Calculated properties

formula	symmetry	functional	ΔEf [eV atom⁻¹]
Mg2SnGeAs4	I-4, No. 82	hybrid DFT (HSE06)	-0.37